Calculated properties

post-reaction complex of the ligand exchange VCl4 + AlI3 → VCl3I + AlClI2 in the gas phase, S = 1/2; ωB97X-D3(BJ); Al-Cl bond distance (bond that forms during the reaction) 2.19 angstrom; MBO(Al–Cl) for the bond formed during the reaction 0.81
pre-reaction complex of the gas-phase ligand exchange VCl4 + Al(C2H5)3 → V(C2H5)Cl3 + Al(C2H5)2Cl, S = 1/2; ωB97X-D3(BJ); Al-Cl bond distance (bond that forms during the reaction) 2.65 angstrom; MBO(Al–Cl) for the bond formed during the reaction 0.22
intermediate in the gas-phase formation of VH(O)Cl2 and Al(CH3)2Cl from VOCl3 and AlH(CH3)2 via ligand exchange, off-path singlet with both the original and the newly formed bonds; ωB97X-D3(BJ); Al-Cl bond distance (bond that forms during the reaction) 2.24 angstrom; MBO(Al–Cl) for the bond formed during the reaction 0.66
post-reaction complex of the ligand exchange MoO(CH3)Cl3 + Al(CH3)3 → MoO(CH3)2Cl2 + Al(CH3)2Cl in the gas phase, singlet state; ωB97X-D3(BJ); Al-Cl bond distance (bond that forms during the reaction) 2.22 angstrom; MBO(Al–Cl) for the bond formed during the reaction 0.75
the reactant complex of the gas-phase ligand exchange AlH2Cl + BH3 → AlH3 + BH2Cl, singlet; ωB97X-D3(BJ); d(Al–Cl) for the bond broken by the reaction 2.09 angstrom; MBO(Al–Cl) for the bond broken during the reaction 1.21; d(B–H) for the bond broken by the reaction 1.29 angstrom; MBO(B–H) for the bond broken during the reaction 0.52; Al-H bond distance (bond that forms during the reaction) 1.75 angstrom; MBO(Al–H) for the bond formed during the reaction 0.44